With HSE06 hybrid DFT, we obtain for Al$_{4}$Ga$_{2}$CdLa [P4/mmm] (remark: doubtful: it includes the strain energy of another functional's geometry) a ΔH$_{f}$ of -0.24 eV/atom.

Calculations on a gallium-for-cobalt substitution in CoIr$_{9}$Ru$_{2}$ [P4/mmm] (substituted fraction x = 1/4) with r2SCAN meta-GGA (remark: doubtful: it includes the strain energy of another functional's geometry) yield a ΔE$_{sub}$ of -0.79 eV.

With r2SCAN+rVV10, we obtain for an isolated sheet of SnMnS$_{4}$ [P2/m] (layer count 1) an E$_{vac}$ − E$_{CBM}$ of 6.22 eV.

Calculations on a selenium-for-phosphorus substitution (9-fold site) in Ru$_{6}$CaP$_{4}$ [P$\bar{6}$m2] (substituted fraction x = 1/12) with optB88-vdW (remark: doubtful: it includes the strain energy of another functional's geometry) yield a ΔE$_{sub}$ of 2.53 eV.

Calculations on a neutral zinc self-interstitial in Zn$_{2}$Ru$_{2}$YC [P4/mmm] (supercell size: 24 atoms) with HSE12s yield a density of states N(E) averaged over approximately E$_{F}$ ± 0.4 eV of 0.299 states/eV per atom.

Calculations on a (11$\bar{2}$0) slab of Ni$_{2}$HfAs$_{2}$ [P$\bar{3}$m1] (5.9 Å slab) with HISS yield a density of states N(E) averaged over approximately E$_{F}$ ± 0.2 eV of 0.255 states/eV per atom.

Calculations on a cadmium-for-magnesium substitution in Pt$_{9}$YMg$_{2}$ [P4/mmm] (substituted fraction x = 1/4) with HSE06 hybrid DFT yield a density of states N(E) averaged over approximately E$_{F}$ ± 0.4 eV of 0.626 states/eV per atom.

Calculations on Ag$_{2}$BaSb$_{2}$ [P4/nmm] with PBEsol+D3(BJ) (remark: doubtful: it includes the strain energy of another functional's geometry) yield a ΔH$_{f}$ of -0.50 eV/atom.

With DFT-LDA, we obtain for VKCl$_{6}$ [F$\bar{4}$3m] (remark: doubtful) a directionally averaged hole effective mass (harmonic mean) of 1.910 m_0.

With HSE06 hybrid DFT, we obtain for a (001) slab of Cu$_{5}$Au$_{6}$ [Immm] (5.9 Å slab) a calculated band gap E$_{g}$ of 0.00 eV.

With HISS, we obtain for the (110) surface of HfZrAg [I4mm] (11.3 Å film) a workfunction of 3.78 eV.

With r2SCAN+rVV10, we obtain for a nickel-for-copper substitution (next to 4 Cu and 8 Rh) in Cu$_{5}$Rh$_{4}$ [I4/mmm] (substituted fraction x = 1/15) a density of states N(E) averaged over approximately E$_{F}$ ± 0.4 eV of 1.070 states/eV per atom.

With DFT (PBEsol), we obtain for TiTa4Nb5 [P4/mmm] a bulk modulus K of 182 GPa.

Calculations on a (110) slab of BiHgBaRb [F$\bar{4}$3m] (11.9 Å slab) with HSE03 yield a calculated direct band gap of 1.119 eV.

Calculations on the (11-20) surface of BaCdOPo [P63mc] (4.5 Å film) with r2SCAN meta-GGA yield an IP of 4.68 eV.

Calculations on a (110) slab of Al$_{4}$Cu$_{5}$ [I4/mmm] (22.2 Å slab) with HISS yield a calculated band gap E$_{g}$ of 0.00 eV.

With DFT (PBEsol), we obtain for B4P2AsSb [Cm] a bulk modulus K of 143 GPa.

Calculations on Hf substituting for Zr in MgZrRhIn [F-43m] (1 in 16) with MN12-SX yield a calculated max. energy gap near E$_{F}$ of 0.848 eV and a calculated gap between the highest occupied and lowest unoccupied levels of 0.848 eV.

Calculations on a (10$\bar{1}$0) slab of Ni$_{3}$Pd [R$\bar{3}$m] (5.2 Å slab) with SOGGA (remark: doubtful: it includes the strain energy of another functional's geometry) yield an E$_{surf}$ of 2.39 J m⁻².

Calculations on a bismuth-for-niobium substitution in A15 SnNb$_{3}$ (substituted fraction x = 1/24) with DFT (PBEsol) yield an a-axis lattice constant of 5.284 angstrom, an average nearest-neighbor distance at the 14-coordinate dopant site of 3.149 angstrom and a relative change in volume per atom of 1.624 %.

Calculations on the (001) surface of Hf2Co3Si4 [P21/c] (7.2 Å film) with r2SCAN meta-GGA yield an average nearest-neighbor distance of 2.337 angstrom, a slab thickness between the outermost nuclei of 6.527 angstrom and a shortest interatomic distance of 2.215 angstrom.

Calculations on AlGaNa$_{2}$O$_{4}$ [I$\bar{4}$] with MACE-MPA-0 (machine-learned potential) yield a volume per atom of 13.2 Å^3/atom.

With PBEsol+DMFT, we obtain for the (110) surface of Fe7Co [Fmmm] (4.0 Å film) a long-time d-shell moment in the paramagnet (maximum over sites) of 2.230 Bohr magnetons and a largest instantaneous d-electron local moment of 2.590 Bohr magnetons.

Calculations on a (11$\bar{2}$0) slab of ZrYHCl [R3m] (5.3 Å slab) with r2SCAN meta-GGA yield a density of states N(E) averaged over approximately E$_{F}$ ± 0.2 eV of 0.931 states/eV per atom.

Calculations on SnAg$_{5}$ [Cmmm] with r2SCAN meta-GGA yield a ΔH$_{f}$ of 0.02 eV/atom.

Calculations on Ta$_{2}$Hf$_{6}$Si$_{2}$GeC [C2] with PET-MAD-S 1.6 (machine-learned potential) yield a highest Gamma-point phonon wavenumber of the calculated cell of 369.5 cm⁻¹ and an energy of mixing ΔE$_{mix}$ (reference states: Hf$_{3}$TaSiGe and Hf$_{3}$TaSiC, both in space group Aem2) of 57.32 meV per atom.

With r2SCAN+rVV10, we obtain for the (110) surface of Zr4MnRh3 [P4/mmm] (9.1 Å film) (remark: doubtful) a density of states N(E) averaged over approximately E$_{F}$ ± 0.2 eV of 0.582 states/eV per atom.

Calculations on GeHfO$_{3}$ [R3m] with HSE06 hybrid DFT yield a calculated band gap E$_{g}$ of 4.75 eV.

With PBEsol+DMFT, we obtain for Nb4NiAs [P4/mcc] a long-time d-shell moment in the paramagnet (maximum over sites) of 0.109 Bohr magnetons, a largest instantaneous d-electron local moment of 1.750 Bohr magnetons and a m*/m$_{band}$ of 1.170.

With DFT (PBEsol), we obtain for neutral antisite platinum on the copper sublattice in Cu$_{3}$Pt$_{4}$ [R3] (Cu-rich case, periodic cell with 28 atoms) a defect formation enthalpy ΔH$_{f}$ of 0.36 eV.

With r2SCAN meta-GGA, we obtain for a (10$\bar{1}$0) slab of Zn$_{2}$Ni$_{3}$Hf [P$\bar{3}$m1] (10.8 Å slab) an E$_{surf}$ of 2.05 J m⁻².

With HSE06 hybrid DFT, we obtain for MgCuO2 [Cmme] (remark: doubtful: the cells may differ in a second way, such as a distortion that only some of them made, so their differences needn't come from the stated change) a density of states N(E) averaged over approximately E$_{F}$ ± 0.4 eV of 0.170 states/eV per atom.